Calculations on the (001) face of indium (In) (I4/mmm) (9.1 Å film) with optB88-vdW yield a specific surface energy of 0.51 J/m2. In experiments on In (I4/mmm), the mean surface energy is 0.6 J/m². Calculations on a neutral Ba-site vacancy (V_Ba) (site 1 of 2) in Ba3TaTi2O9 (P-3m1) (30-atom cell) with PBE yield a DOS near E_F (about ±0.4 eV) of 0.000 states/eV per atom. With LDA, we obtain for Sc2TaNbO8 (Cm) an average volume per atom of 13.3 Å³ per atom. Calculations on the NaCl-type ytterbium monosulfide (001) surface (11.3 Å film) with r2SCAN yield an electron work function of 2.47 eV.